Simulation summary

an m-HfO2 (-111) slab in vacuum (P21/c, 2 cation layers) (with 4 × (O replaced by 2 F) on each face per 44 Å² cell) was studied in r2SCAN+rVV10 (remark: not checked against measurements; it may have no barrier to the lower form; only metastable), where its energy above the lowest structure found for this film equals 64 meV per cation.